First-principles data

crystal	system	method	remark	result
unsupported 12-cation-layer Hf0.5Zr0.5O2 (210) slab cleaved from the antipolar Pbca phase	orientation given in the axes of a 10.0 × 5.2 × 5.1 Å cell, Hf planes alternating with Zr planes, both faces clean	r2SCAN+rVV10	not checked against measurements	average Bader charge per cation in cation layer 7 from the higher-E_vac surface 2.67 e; average Bader charge per cation in cation layer 8 from the higher-E_vac surface 2.67 e; average Bader charge per cation in cation layer 9 from the higher-E_vac surface 2.67 e; average Bader charge per cation in cation layer 10 from the higher-E_vac surface 2.67 e; average Bader charge per cation in cation layer 11 from the higher-E_vac surface 2.65 e; average Bader charge per cation in cation layer 12 from the higher-E_vac surface 2.58 e
freestanding (001)-oriented HfO2 thin film 12 cation layers thick, cut from the ferroelectric orthorhombic Pca2_1 phase	spontaneous polarization along c, positive termination gains 1 F⁻ and negative termination has 1 O swapped for F, both per 26 Å²	r2SCAN+rVV10	not checked against measurements	layer-averaged cation Bader charge (cation layer 7, numbered from the positive face of the polarisation) 2.66 e; layer-averaged cation Bader charge (cation layer 8, numbered from the positive face of the polarisation) 2.66 e; layer-averaged cation Bader charge (cation layer 9, numbered from the positive face of the polarisation) 2.66 e; layer-averaged cation Bader charge (cation layer 10, numbered from the positive face of the polarisation) 2.66 e; layer-averaged cation Bader charge (cation layer 11, numbered from the positive face of the polarisation) 2.66 e; layer-averaged cation Bader charge (cation layer 12, numbered from the positive face of the polarisation) 2.64 e